Computed values

Within RPBE//rev-vdW-DF2, Mo(s) growth from the gas-phase reactants MoF$_5$ + 5 SiH(CH$_3$)$_3$ with 5 SiF(CH$_3$)$_3$ and 5/2 H$_2$ as gaseous by-products (remark: this method missed its lab check, putting depositions too far uphill) is found to have an electronic reaction energy of -5.54 eV, a reaction free energy with each gas at 1 bar (200 °C) of -6.16 eV, a reaction free energy with each gas at 1 bar (300 °C) of -6.28 eV and a reaction free energy with each gas at 1 bar (400 °C) of -6.40 eV.

Within RPBE//rev-vdW-DF2, the reaction Ru(C2H5)Cp(CO)2(g) → Ru(s) + 3/2 C2H4(g) + 2 C2H2(g) + 2 CO(g) (remark: this method missed its lab check, putting depositions too far uphill) is found to have an electronic reaction energy of 6.04 eV, a reaction free energy with each gas at 1 bar (200 °C) of 2.27 eV, a reaction free energy with each gas at 1 bar (300 °C) of 1.57 eV and a reaction free energy with each gas at 1 bar (400 °C) of 0.87 eV.

the reaction Rh(EtCp)(CO)2(g) + 41/2 H2O2(g) → Rh(s) + 9 CO2(g) + 25 H2O(g) was studied in optB88-vdW//rev-vdW-DF2 (remark: this method missed its lab check, putting depositions too far uphill), where its electronic reaction energy equals -63.80 eV, its reaction free energy with each gas at 1 bar (200 °C) equals -72.05 eV, its reaction free energy with each gas at 1 bar (300 °C) equals -73.68 eV and its reaction free energy with each gas at 1 bar (400 °C) equals -75.26 eV.

Within RPBE//rev-vdW-DF2, the reaction Ir(cod)Cp(g) + 26 HCOOH(g) → Ir(s) + 39 CO(g) + 43/2 H2(g) + 13 H2O(g) (cod: 1,5-cyclooctadiene) (remark: this method missed its lab check, putting depositions too far uphill) is found to have an electronic reaction energy of 34.30 eV, a reaction free energy with each gas at 1 bar (200 °C) of -4.03 eV, a reaction free energy with each gas at 1 bar (300 °C) of -10.64 eV and a reaction free energy with each gas at 1 bar (400 °C) of -17.27 eV.